First-principles data

When an N atom (bonded to 3 C, and to Ta of the surface) of intact adsorbed NMe3 on distorted, bare (100) slab of cubic TaN (areal coverage of 0.65 per square nanometer) is calculated with r²SCAN on r²SCAN+rVV10 geometries (remark: the thin slab distorts; the surface is metastable, as it has a lower form; the hole is probably overscreened in this small cell), the Bader charge of N (with the core hole, counting its charge) is -1.14 e and the adsorbate's gain of Bader electrons with the core hole (which overstates the charge transfer) is 0.35.